At the mBEEF level, monoclinic Ta2Nb4As3P3 (space group Cm, monoclinic) shows a mean density of states in a window of roughly ±0.4 eV centred on E_F of 0.240 states/eV per atom. According to r2SCAN-L, TaNb2Mo3 (space group Pmma) has a mean density of states in a window of roughly ±0.4 eV centred on E_F of 0.762 states/eV per atom. According to DFT-r2SCAN, Sb substituting for In (11-fold site) in Pd2In3 (space group P-3m1) (1 in 18) (remark: doubtful) has a mean density of states in a window of roughly ±0.4 eV centred on E_F of 0.288 states/eV per atom. At the OFR2 level, a neutral Ta vacancy (site 1 of 3) in Ta6Nb2CN3 (space group P2/m) (24-atom cell) shows a mean density of states in a window of roughly ±0.4 eV centred on E_F of 0.410 states/eV per atom. According to r2SCAN+SOC, the neutral V_Zn defect (next to 4 Ag and 8 Zn) in tetragonal Ag2Zn5Al (space group I4/mmm, tetragonal) (supercell size: 32 atoms) has a mean density of states in a window of roughly ±0.4 eV centred on E_F of 0.281 states/eV per atom. At the HISS level, a neutral Sn vacancy (site 2 of 2) in Ni3Ag3Sn2 (space group Pmm2) (32-atom cell) shows a mean density of states in a window of roughly ±0.4 eV centred on E_F of 0.358 states/eV per atom. According to DFT-r2SCAN, hexagonal HfN (space group P6_3/mmc, hexagonal) has a mean density of states in a window of roughly ±0.4 eV centred on E_F of 0.134 states/eV per atom. At the DFT-PBEsol level, the Ti_Zr defect (site 3 of 3) in orthorhombic HfZr3C2N2 (space group Pmm2, orthorhombic) (substitution level 1/12) shows a mean density of states in a window of roughly ±0.4 eV centred on E_F of 0.241 states/eV per atom. At the DFT-PBEsol level, a neutral Mg-on-Au antisite (site 1 of 2) in Mg2Sc2Au2AgZn (space group P-4m2) (32-atom cell) shows a mean density of states in a window of roughly ±0.4 eV centred on E_F of 0.516 states/eV per atom. According to DFT-HSE06, tetragonal TaNi (space group P4/mmm, tetragonal) has a mean density of states in a window of roughly ±0.4 eV centred on E_F of 0.729 states/eV per atom. According to DFT-r2SCAN, the neutral Ti_Te defect in tetragonal Ti4BTe2 (space group I4/m, tetragonal) (supercell size: 28 atoms) (remark: doubtful: the average over energy may be far from the value at the Fermi level itself, and can even change the other way) has a mean density of states in a window of roughly ±0.4 eV centred on E_F of 0.835 states/eV per atom. At the r2SCAN+rVV10 level, orthorhombic Zr2Ag2In3Sn (space group Fmmm, orthorhombic) shows a mean density of states in a window of roughly ±0.4 eV centred on E_F of 0.330 states/eV per atom and an energy of mixing ΔE_mix (reference states: ZrAgIn2 and ZrAgSn2, both in space group P4/mmm) of -18.99 meV per atom. According to DFT-r2SCAN, the Ag_Ga defect in B2 CoGa (space group Pm-3m, cubic) (substitution level 1/16) has a mean density of states in a window of roughly ±0.4 eV centred on E_F of 0.516 states/eV per atom. At the PBEsol+SOC level, the neutral V_Mg defect (next to 8 Au and 6 Mg) in monoclinic Mg5Au6Ga (space group C2/m, monoclinic) (supercell size: 24 atoms) (remark: doubtful) shows a mean density of states in a window of roughly ±0.4 eV centred on E_F of 0.309 states/eV per atom. According to DFT-r2SCAN, the neutral V_Rh defect in hexagonal Ru4Rh3 (space group P6_3/m, hexagonal) (supercell size: 28 atoms) has a mean density of states in a window of roughly ±0.4 eV centred on E_F of 1.007 states/eV per atom. At the HSE03 level, hexagonal MgLuScB6 (space group P-6m2, hexagonal) shows a mean density of states in a window of roughly ±0.4 eV centred on E_F of 0.177 states/eV per atom and an energy of mixing ΔE_mix (reference states: MgSc2B6 and MgLu2B6, both in space group P6/mmm) of 4.794 meV per atom.